Computed values

PBE0-D3(BJ)/SMD//B3LYP-D4 gives the aqueous oxidation of the Si-P bond of SiH2(OH)-PH2 (a cluster model of phosphorus-doped silicon) by peracetic acid with HF (stepwise oxidation by 1 molar preassociated etchant with 3 added explicit waters) (remark: this method missed its lab check) a Gibbs energy of the reactant complex relative to the separated reactants (25 °C) of 15.4 kJ/mol, a Gibbs energy of the intermediate relative to the separated reactants (adduct, 25 °C) of 52.8 kJ/mol, a Gibbs energy of the second transition state relative to the separated reactants (P-O forms, Si-P breaks, O-O breaks and 2 H transfers, 25 °C) of 75.3 kJ/mol and a Gibbs energy of the product complex relative to the separated reactants (25 °C) of -403.9 kJ/mol.
PBE0-D3(BJ)/SMD//B3LYP-D4 gives Si–Si bond oxidation in Si(SiH3)(OH)2-SiH3 (Si cluster model) by aqueous HO2⁻ (6 extra explicit H2O, [etchant] = 1 M, multistep oxidation pathway) (remark: this method missed its lab check) a Gibbs energy of the reactant complex relative to the separated reactants (25 °C) of -21.0 kJ/mol, a Gibbs energy of the first transition state relative to the separated reactants (Si-O forms, 25 °C) of 22.5 kJ/mol, a Gibbs energy of the intermediate relative to the separated reactants (adduct, 25 °C) of 4.8 kJ/mol, a Gibbs energy of the second transition state relative to the separated reactants (Si-O forms, Si-Si breaks, O-O breaks and H transfer, 25 °C) of 15.5 kJ/mol and a Gibbs energy of the product complex relative to the separated reactants (25 °C) of -535.5 kJ/mol.
ωB97M-V/SMD//B3LYP-D4 predicts that water attack on B(OH)2–OSi(OH)3 with B–O bond rupture in the aqueous phase (molecular model of borosilicate glass) (pure water, 6 explicit water molecules added, via the associative pathway) (remark: this method missed its lab check) has a Gibbs energy of the reactant complex relative to the separated reactants (25 °C) of 6.1 kJ/mol, a Gibbs energy of the first transition state relative to the separated reactants (B-O forms, 25 °C) of 35.1 kJ/mol, a Gibbs energy of the first intermediate relative to the separated reactants (adduct, 25 °C) of 27.2 kJ/mol, a Gibbs energy of the second intermediate relative to the separated reactants (adduct, 25 °C) of 32.5 kJ/mol, a Gibbs energy of the third transition state relative to the separated reactants (H transfer, 25 °C) of 41.6 kJ/mol and a Gibbs energy of the third intermediate relative to the separated reactants (adduct, 25 °C) of 39.7 kJ/mol.
LC-ωPBE-D3(BJ)/SMD//B3LYP-D4 gives the cleavage of the Si–Br bond in the Si(SiH3)3–Br cluster model of halogen-etched silicon by OH⁻ in aqueous solution (extra explicit H2O: 4, etchant: 1 mol/L, pathway: direct, no adduct) (remark: this method missed its lab check) a Gibbs energy of the reactant complex relative to the separated reactants (25 °C) of 31.3 kJ/mol and a Gibbs energy of the product complex relative to the separated reactants (25 °C) of -80.6 kJ/mol.
PBE0-D3(BJ)/SMD//B3LYP-D4 predicts that the wet-etch step in which aqueous HF2⁻ breaks the Zr-O bond of the ZrO2 cluster model Zr(OH)3-OZr(OH)3 (4 additional explicit water molecules, 1 M etchant, pathway in which the metal first binds the incoming group) (remark: this method missed its lab check; includes the metal's uptake of water; the metal may hold too few waters; forms with a further bridge, which can be much lower, were left out) has a Gibbs energy of the reactant complex relative to the separated reactants (25 °C) of -63.2 kJ/mol, a Gibbs energy of the first transition state relative to the separated reactants (Zr-F forms, 25 °C) of -30.6 kJ/mol, a Gibbs energy of the first intermediate relative to the separated reactants (with the bond whole and a new group other than water on the metal, 25 °C) of -95.7 kJ/mol, a Gibbs energy of the second transition state relative to the separated reactants (Zr-F forms and Zr-O breaks, 25 °C) of -66.4 kJ/mol, a Gibbs energy of the second intermediate relative to the separated reactants (with the bond whole and a new group other than water on the metal, 25 °C) of -122.5 kJ/mol and a Gibbs energy of the third transition state relative to the separated reactants (Zr-O forms and Zr-O breaks, 25 °C) of -68.9 kJ/mol.
r2SCAN-D4/SMD//B3LYP-D4 gives the reaction of F⁻ with the Si(SiH3)3–Br cluster model of halogen-etched Si that breaks the Si–Br bond in water (no explicit water beyond the model, etchant concentration 1 mol·L⁻¹, direct mechanism, no adduct formed) (remark: this method missed its lab check; with so few waters the separated reactants lie too high, so the etchant seems too reactive) a Gibbs energy of the reactant complex relative to the separated reactants (25 °C) of 15.1 kJ/mol and a Gibbs energy of the product complex relative to the separated reactants (25 °C) of -118.7 kJ/mol.
r2SCAN-D4/SMD//B3LYP-D4 gives the aqueous-phase reaction of F⁻ with Si(SiH3)F2-SiH3 (Si cluster model) that breaks the Si-Si bond (6 additional explicit water molecules, 1 M etchant, associative mechanism) (remark: this method missed its lab check) a Gibbs energy of the reactant complex relative to the separated reactants (25 °C) of 15.2 kJ/mol, a Gibbs energy of the first transition state relative to the separated reactants (Si-F forms and Si-O forms, 25 °C) of 44.2 kJ/mol, a Gibbs energy of the first intermediate relative to the separated reactants (adduct, 25 °C) of 8.6 kJ/mol, a Gibbs energy of the second transition state relative to the separated reactants (Si-Si breaks, 25 °C) of 46.4 kJ/mol, a Gibbs energy of the second intermediate relative to the separated reactants (with the bond broken and a new group on the center, 25 °C) of 23.9 kJ/mol and a Gibbs energy of the third transition state relative to the separated reactants (H transfer, 25 °C) of 24.1 kJ/mol.
r2SCAN-D4/SMD//B3LYP-D4 gives the aqueous cleavage of the Si-Si bond of SiF-Si at a corner of a ten-atom cage cut from silicon and capped with H, as on a (111) face (a cluster model of silicon) by water (helped by H3PO4) (3 further explicit waters, etchant at 1 mol/L, associative path) (remark: this method missed its lab check) a Gibbs energy of the reactant complex relative to the separated reactants (25 °C) of 27.2 kJ/mol, a Gibbs energy of the first transition state relative to the separated reactants (Si-O forms, 25 °C) of 87.5 kJ/mol, a Gibbs energy of the intermediate relative to the separated reactants (adduct, 25 °C) of 72.0 kJ/mol, a Gibbs energy of the second transition state relative to the separated reactants (Si-Si breaks and 2 H transfers, 25 °C) of 104.6 kJ/mol and a Gibbs energy of the product complex relative to the separated reactants (25 °C) of -47.7 kJ/mol.
ωB97M-V/C-PCM//B3LYP-D4 predicts that H3O⁺-driven hydrolytic Si–C bond breaking in aqueous solution for Si(OH)3–CH2F, a cluster model of an unexposed or plasma-treated low-k film (3 additional explicit water molecules, 1 M etchant, associative mechanism) (remark: this method missed its lab check; probably too high, as the hydronium must stay beside the bond) has a Gibbs energy of the reactant complex relative to the separated reactants (25 °C) of 28.5 kJ/mol, a Gibbs energy of the first transition state relative to the separated reactants (Si-O forms, 25 °C) of 58.0 kJ/mol, a Gibbs energy of the intermediate relative to the separated reactants (adduct, 25 °C) of 50.5 kJ/mol, a Gibbs energy of the second transition state relative to the separated reactants (Si-C breaks and 2 H transfers, 25 °C) of 193.3 kJ/mol and a Gibbs energy of the product complex relative to the separated reactants (25 °C) of -66.9 kJ/mol.
ωB97M-V/SMD//B3LYP-D4 gives the aqueous oxidation of the Si-Si bond of Si(OH)3-Si(SiH3)3 (a cluster model of silicon) by HO2⁻ (3 further explicit waters, etchant at 1 mol/L, multistep oxidation) (remark: this method missed its lab check) a Gibbs energy of the reactant complex relative to the separated reactants (25 °C) of -22.8 kJ/mol, a Gibbs energy of the first transition state relative to the separated reactants (Si-O forms and H transfer, 25 °C) of 17.8 kJ/mol, a Gibbs energy of the intermediate relative to the separated reactants (adduct, 25 °C) of -5.0 kJ/mol, a Gibbs energy of the second transition state relative to the separated reactants (Si-O forms, Si-Si breaks, O-O breaks and H transfer, 25 °C) of 10.9 kJ/mol and a Gibbs energy of the product complex relative to the separated reactants (25 °C) of -522.8 kJ/mol.
LC-ωPBE-D3(BJ)/SMD//B3LYP-D4 gives Si-P bond breaking in the cluster SiF3-PH2, modelling phosphorus-doped silicon, by OH⁻ in aqueous solution (3 additional explicit water molecules, 1 M etchant, associative mechanism) (remark: this method missed its lab check) a Gibbs energy of the reactant complex relative to the separated reactants (25 °C) of 32.4 kJ/mol, a Gibbs energy of the first intermediate relative to the separated reactants (adduct, 25 °C) of -71.3 kJ/mol, a Gibbs energy of the second transition state relative to the separated reactants (Si-P breaks, 25 °C) of -2.6 kJ/mol, a Gibbs energy of the second intermediate relative to the separated reactants (with the bond broken and a new group on the center, 25 °C) of -22.8 kJ/mol and a Gibbs energy of the product complex relative to the separated reactants (25 °C) of -151.3 kJ/mol.
r2SCAN-D4/SMD//B3LYP-D4 gives Ge–O bond cleavage by aqueous F⁻ in Ge(OH)3-OSiH3 (a cluster model of SiGe oxide) (4 additional explicit water molecules, 1 M etchant, associative mechanism) (remark: this method missed its lab check) a Gibbs energy of the reactant complex relative to the separated reactants (25 °C) of -1.3 kJ/mol, a Gibbs energy of the first transition state relative to the separated reactants (Ge-F forms, 25 °C) of 14.2 kJ/mol, a Gibbs energy of the intermediate relative to the separated reactants (adduct, 25 °C) of -10.3 kJ/mol, a Gibbs energy of the second transition state relative to the separated reactants (Ge-O breaks, 25 °C) of 40.3 kJ/mol and a Gibbs energy of the product complex relative to the separated reactants (25 °C) of -1.4 kJ/mol.
r2SCAN-D4/SMD//B3LYP-D4 predicts that the oxidation of the Si–Ge bond in SiGe (modeled as a SiH(GeH3)(OH)-GeH3 cluster) by H2O2 together with F⁻ in aqueous solution (stepwise oxidation by 1 molar preassociated etchant with 3 added explicit waters) (remark: this method missed its lab check) has a Gibbs energy of the reactant complex relative to the separated reactants (25 °C) of 4.9 kJ/mol, a Gibbs energy of the first transition state relative to the separated reactants (Si-O forms and H transfer, 25 °C) of 51.6 kJ/mol, a Gibbs energy of the intermediate relative to the separated reactants (adduct, 25 °C) of 45.7 kJ/mol, a Gibbs energy of the second transition state relative to the separated reactants (Ge-O forms, Si-Ge breaks, O-O breaks and 2 H transfers, 25 °C) of 28.6 kJ/mol and a Gibbs energy of the product complex relative to the separated reactants (25 °C) of -437.2 kJ/mol.
ωB97M-V/C-PCM//B3LYP-D4 gives oxidation of Si(SiH3)2F-H at its Si-H bond by H2O2 with added HCl in aqueous solution (cluster model of Si) (stepwise oxidation by 1 molar preassociated etchant with 3 added explicit waters) (remark: this method missed its lab check) a Gibbs energy of the reactant complex relative to the separated reactants (25 °C) of 17.4 kJ/mol, a Gibbs energy of the intermediate relative to the separated reactants (adduct, 25 °C) of 76.8 kJ/mol, a Gibbs energy of the second transition state relative to the separated reactants (H-O forms, Si-H breaks and O-O breaks, 25 °C) of 122.9 kJ/mol and a Gibbs energy of the product complex relative to the separated reactants (25 °C) of -429.3 kJ/mol.
r2SCAN-D4/SMD//B3LYP-D4 predicts that the aqueous cleavage of the Si-As bond of SiH2(OH)-AsH2 (a cluster model of arsenic-doped silicon) by OH⁻ with N(CH3)4⁺ (3 more waters included explicitly, 1 mol dm⁻³ etchant with its components already associated, proceeds associatively) (remark: this method missed its lab check) has a Gibbs energy of the reactant complex relative to the separated reactants (25 °C) of -23.7 kJ/mol, a Gibbs energy of the first transition state relative to the separated reactants (Si-O forms and H transfer, 25 °C) of 32.0 kJ/mol, a Gibbs energy of the first intermediate relative to the separated reactants (adduct, 25 °C) of -3.4 kJ/mol, a Gibbs energy of the second intermediate relative to the separated reactants (with the bond broken and a new group on the center, 25 °C) of -40.8 kJ/mol, a Gibbs energy of the third transition state relative to the separated reactants (H transfer, 25 °C) of -40.0 kJ/mol and a Gibbs energy of the product complex relative to the separated reactants (25 °C) of -74.5 kJ/mol.
ωB97M-V/SMD//B3LYP-D4 gives the Si-O bond-breaking step in wet etching of low-k OSG (modeled by the Si(CH3)F2-OSiH3 cluster) by HF plus H3O⁺ in water (3 more waters included explicitly, 1 mol dm⁻³ etchant with its components already associated, proceeds associatively) (remark: this method missed its lab check) a Gibbs energy of the reactant complex relative to the separated reactants (25 °C) of 40.2 kJ/mol, a Gibbs energy of the first transition state relative to the separated reactants (Si-F forms and H transfer, 25 °C) of 63.3 kJ/mol, a Gibbs energy of the first intermediate relative to the separated reactants (adduct, 25 °C) of 58.3 kJ/mol, a Gibbs energy of the second transition state relative to the separated reactants (2 H transfers, 25 °C) of 59.6 kJ/mol, a Gibbs energy of the second intermediate relative to the separated reactants (adduct, 25 °C) of 46.6 kJ/mol and a Gibbs energy of the third transition state relative to the separated reactants (Si-O breaks, 25 °C) of 53.7 kJ/mol.
PBE0-D3(BJ)/SMD//B3LYP-D4 gives acid-promoted hydrolysis of the Ge–N linkage in GeF3-NHGe(OH)3, a molecular model of surface-oxidised germanium nitride, by H3O⁺ in the aqueous phase (3 additional explicit water molecules, 1 M etchant, associative mechanism) (remark: this method missed its lab check; probably too high, as the hydronium must stay beside the bond) a Gibbs energy of the reactant complex relative to the separated reactants (25 °C) of 25.5 kJ/mol, a Gibbs energy of the first intermediate relative to the separated reactants (adduct, 25 °C) of 21.8 kJ/mol, a Gibbs energy of the second transition state relative to the separated reactants (H transfer, 25 °C) of 18.6 kJ/mol, a Gibbs energy of the second intermediate relative to the separated reactants (adduct, 25 °C) of -3.4 kJ/mol, a Gibbs energy of the third intermediate relative to the separated reactants (adduct, 25 °C) of -10.4 kJ/mol and a Gibbs energy of the fourth transition state relative to the separated reactants (Ge-O forms, 25 °C) of 2.1 kJ/mol.
PBE0-D3(BJ)/SMD//B3LYP-D4 predicts that the oxidation of the Si-Si bond in the silicon cluster model SiH2(SiH3)-SiH3 by H2O2 in aqueous solution (4 extra explicit H2O, [etchant] = 1 M, multistep oxidation pathway) (remark: this method missed its lab check) has a Gibbs energy of the reactant complex relative to the separated reactants (25 °C) of 27.2 kJ/mol, a Gibbs energy of the intermediate relative to the separated reactants (with the bond whole, 25 °C) of 88.3 kJ/mol, a Gibbs energy of the second transition state relative to the separated reactants (Si-O forms, Si-Si breaks and O-O breaks, 25 °C) of 108.9 kJ/mol and a Gibbs energy of the product complex relative to the separated reactants (25 °C) of -445.1 kJ/mol.
ωB97M-V/SMD//B3LYP-D4 gives the aqueous cleavage of the Si-N bond of SiCl(OH)2-NHSiH3 (a cluster model of nitride with leftover Cl) by HO2⁻ (keeping its O-O bond) (3 further explicit waters, etchant at 1 mol/L, associative path) (remark: this method missed its lab check) a Gibbs energy of the reactant complex relative to the separated reactants (25 °C) of -26.3 kJ/mol, a Gibbs energy of the first transition state relative to the separated reactants (Si-O forms, 25 °C) of 17.0 kJ/mol, a Gibbs energy of the first intermediate relative to the separated reactants (adduct, 25 °C) of -36.4 kJ/mol, a Gibbs energy of the second transition state relative to the separated reactants (H transfer, 25 °C) of 28.1 kJ/mol, a Gibbs energy of the second intermediate relative to the separated reactants (adduct, 25 °C) of -0.1 kJ/mol and a Gibbs energy of the third transition state relative to the separated reactants (H transfer, 25 °C) of 21.4 kJ/mol.
ωB97M-V/C-PCM//B3LYP-D4 gives the aqueous oxidation of the Si-C bond in Si(OH)F2-CH2SiH3, a cluster model of SiC or SiCO, by the HO2⁻ anion (3 extra explicit H2O, [etchant] = 1 M, multistep oxidation pathway) (remark: this method missed its lab check) a Gibbs energy of the reactant complex relative to the separated reactants (25 °C) of -31.3 kJ/mol, a Gibbs energy of the first transition state relative to the separated reactants (Si-O forms, 25 °C) of 12.8 kJ/mol, a Gibbs energy of the intermediate relative to the separated reactants (adduct, 25 °C) of -27.9 kJ/mol and a Gibbs energy of the product complex relative to the separated reactants (25 °C) of -352.8 kJ/mol.